First-principles data

At the PBEsol level, the point defect Zn_i^0 in ordered Cd0.75Zn0.25S (Amm2) (supercell of 32 atoms) shows a calculated gap between filled and empty levels of 0.494 eV.
According to HSE06, V substituting for Hg in stannite Cu2HgGeS4 (I-42m) (1 in 5) has a calculated gap between filled and empty levels of 0.771 eV, a net spin moment of the cell of 3 μB and a largest spin moment on one atom of 2.533 μB.
According to LDA, the point defect Se_S^0 (site 1 of 3) in Pb6S5Se (Pmmm) (supercell of 24 atoms) has a calculated gap between filled and empty levels of 0.185 eV.
At the PBEsol level, the Rb-Na-Bi compound RbNa2Bi (Pmmn) shows a calculated gap between filled and empty levels of 0.000 eV.
According to DD-RSH-CAM, the point defect P_O (4-fold site) in orthorhombic calcium zirconate (1-in-24 replacement) has a calculated gap between filled and empty levels of 2.635 eV, a net spin moment of the cell of 1 μB and a largest spin moment on one atom of 0.350 μB.
At the WC level, Al substituting for Si (4-fold site) in a sheet of Si2Te3 (1 in 16) shows a calculated gap between filled and empty levels of 0.000 eV.
According to vdW-DF-cx, the point defect Cl_Se in Hg4S2SeTe (Pmm2) (1-in-4 replacement) has a calculated gap between filled and empty levels of 0.000 eV.
According to PBEsol, lead cadmium tin sulfide (Pb2Cd2SnS5) (R-3m) has a calculated gap between filled and empty levels of 0.338 eV.